DFT results

orthorhombic GeMo2N4 (space group No. 58) | DFT (r2SCAN) | calculated energy gap 0.00 eV
monoclinic AgGaSn2Bi4 (space group No. 8) | r2SCAN+rVV10 | energy relative to the most stable decomposition products 21 meV/atom | DOS(EF) 0.14 per eV per atom
monoclinic Li2RhO3 (space group No. 12), bands: r2scan, kelvin: 600 | r2SCAN+DMFT on the frontier bands at 600 K | instantaneous local magnetic moment along one axis from DMFT on the frontier bands 1 μ_B
antifluorite Li2S | DFT (r2SCAN) | magnetic moment 0.00 μB per atom